EtCOOH adsorbed on Mo(110), with half a layer of O in threefold hollows (2×1), coverage 0.89 × 10¹⁴ cm⁻², molecular state by r2SCAN+rVV10 → shortest bond length between an O atom of the adsorbate and an Mo atom of the surface 2.18 Å, shortest hydrogen bond (O-H···O), adsorbate H to acceptor 1.50 Å, largest change in C–O bond distance upon adsorption -0.069 Å, largest change in O–H bond distance upon adsorption 0.069 Å, largest adsorption-induced change in C-C bond length 0.021 Å